DFT results

Ag2CdI4 (I-42m) was studied in r²SCAN, where its calculated VBM–CBM gap equals 2.2 eV. Within r²SCAN+SOC, Au substituting for Pt in Pt3Al (Pm-3m) (1 in 24) is found to have a density of states within about 0.4 eV of the Fermi energy of 0.544 states/eV per atom. Neutral antisite P on the C sublattice (P(C)) (site 2 of 2) in C3 P2 Ti5 (R-3m) (40-atom supercell, elemental reference states) was studied in r²SCAN, where its energy of formation equals 0.7 eV. Within optPBE-vdW, La1 Pd4 Zn1 (Cmmm) is found to have a density of states within about 0.4 eV of the Fermi energy of 0.381 states/eV per atom. Within SevenNet-l3i5+D3(BJ) (machine-learned potential), GdScO3 (Pnma) is found to have a bulk modulus B0 of 164 GPa. A neutral F vacancy defect (v(F)) in Ba1 Cu2 F2 S2 Sr1 (P4mm) (calculated in a cell of 32 atoms) was studied in r²SCAN (remark: doubtful), where its net spin magnetization integrated over the cell equals 0.996 μ_B. Al substituting for Si (site 10 of 10) in SnSi10C (Pm) (1 in 40) was studied in HSE06 (remark: doubtful: it includes the strain energy of another functional's geometry), where its ΔE_sub equals 0.9 eV. Cd1 Pb2 S1 Se2 (C2) was studied in HSE06, where its lattice parameter a equals 4.170 Å, its unit-cell parameter b equals 6.011 Å, its length of lattice vector c equals 12.57 Å, its mass density equals 7.555 g/cm3, its mean nearest-neighbour distance equals 2.882 Å and its mean separation ⟨d⟩ between sulfur and its 6 closest neighbors equals 2.938 Å. ZnGa2S2Te2 (P1) was studied in PET-OMat-S (machine-learned potential), where its G_VRH equals 23.03 GPa, its aggregate Young's modulus Y (VRH) equals 56.77 GPa, its isotropic Poisson ratio (VRH) equals 0.233, its polycrystalline longitudinal sound velocity equals 3.758 km s⁻¹, its transverse elastic wave velocity in the polycrystal equals 2.218 km s⁻¹ and its θD from the mean sound velocity equals 245.2 K. Within r²SCAN, Co2 La1 P1 Si1 (I4mm) (remark: without LO-TO splitting) is found to have a top zone-centre optical mode of 374 cm^-1. Ge2 Mg3 (P43212) was studied in optB86b-vdW, where its density of states within about 0.4 eV of the Fermi energy equals 0.321 states/eV per atom. As1 Fe5(010) surface (Cmmm) (11.8 Å thick film) was studied in PBEsol+DMFT, where its largest paramagnetic-state d-shell local moment at long times equals 2.491 μ_B and its largest instantaneous d-shell magnetic moment equals 2.721 μ_B. Within r²SCAN, Cu3 Ga4 Pd1 Y3 (Imm2) is found to have a mass density of 7.028 g/cm3, a mean nearest-neighbour distance of 2.648 Å, a lattice parameter a of 4.089 Å, a unit-cell parameter b of 14.25 Å, a length of lattice vector c of 6.835 Å and a mean separation ⟨d⟩ between palladium and its 6 closest neighbors of 2.782 Å. An O dopant on a Se site (O(Se)) (3-fold site) in laitakarite (Bi4Se3) (substitution level 1/12) was studied in HSE06+D3(BJ), where its ΔE_sub equals -0.2 eV. As2 S1 Sc6(110) surface (C2/m) (10.6 Å thick film) was studied in PBEsol, where its work function Φ equals 3.4 eV. A Ni dopant on a Pt site (Ni(Pt)) in Cu1 Nb1 Pt1 Rh1 (I-4m2) (substitution level 1/8) was studied in r²SCAN, where its density of states within about 0.4 eV of the Fermi energy equals 0.415 states/eV per atom. Hf2 Se3 (R-3) was studied in r²SCAN, where its density of states within about 0.4 eV of the Fermi energy equals 0.389 states/eV per atom. Within PBEsol, a neutral Zn-on-Ni antisite (next to 9 Ni and 3 Zn) in Ni4Zn (R-3m) (35-atom cell) is found to have an average outward relaxation of the first-neighbor shell around the defect of 0.025 Å and a maximum change in position of a host atom of 0.044 Å. Within MS-B86bl, C1 Cr1 Ti1(11-20) surface (R3m) (10.3 Å thick film) is found to have a density of states within about 0.2 eV of the Fermi energy of 0.812 states/eV per atom. Within r²SCAN, a Zr dopant on a W site (Zr(W)) in tetragonal BaWO4 (substitution level 1/8) is found to have a net spin magnetization integrated over the cell of 2 μ_B and a maximum site-projected spin moment of 0.428 μ_B. Within r²SCAN0, neutral antisite Ca on the Sb sublattice (Ca(Sb)) in Bi1 Ca2 O6 Sb1 (R3) (calculated in a cell of 40 atoms) is found to have a calculated energy gap between occupied and unoccupied states of 2.134 eV, a net spin magnetization integrated over the cell of 3 μ_B and a maximum site-projected spin moment of 0.363 μ_B. full-Heusler Sr2AuBi(110) surface (13.9 Å thick film) was studied in HSE06, where its VBM depth below vacuum equals 3.2 eV. An Ag dopant on a Mg site (Ag(Mg)) in Cu1 Mg2 Sc3 (P4/mmm) (substitution level 1/8) was studied in r²SCAN, where its density of states within about 0.4 eV of the Fermi energy equals 0.848 states/eV per atom. A 2D sheet of Pt2 S3 Se3 Ta1 (Cm) (2L) was studied in HISS (remark: doubtful), where its work function Φ equals 4.6 eV.